Simulation summary

[r2SCAN] Sc3B4S [P-6m2, no. 187]: net magnetic moment μ = 0.0 μ_B/atom
[r²SCAN+rVV10] Rb2GeCl6 [Fm-3m, no. 225]: net magnetic moment μ = 0.0 μ_B/atom
[r2SCAN] AgMg4V3O12 [I-42d, no. 122]: net magnetic moment μ = 0.0 μ_B/atom
[r²SCAN+rVV10] Rb2MgGeTe4 [C2/c]: net magnetic moment μ = 0.0 μ_B/atom
[r²SCAN+rVV10] Pb3HfSn2O9 [P-3, no. 147]: net magnetic moment μ = 0.0 μ_B/atom
[r2SCAN] rock-salt ScBi: net magnetic moment μ = 0.0 μ_B/atom
[PBEsol] A15 Nb3Ga [Pm-3n]: net magnetic moment μ = 0.0 μ_B/atom
[r2SCAN] Ta2NiRu3Zn2 [Pn-3m, no. 224]: net magnetic moment μ = 0.0 μ_B/atom